Computed values

Compound & Case & Theory & d_min(Hf–O) [angstrom] & Hf-O bond length (max) [angstrom] & Length of the Hf-S bond to the adsorbed species [angstrom] \\
\hline
bare monoclinic HfO2(-111) & surface Hf atom (bonded to 6 O, and to S of the adsorbate; 1.4 Å below the adsorbate-free surface's top heavy atom) beside intact adsorbed thiophene, coverage 0.76 per nm² & r2SCAN+rVV10 & 2.05 & 2.15 & 3.07 \\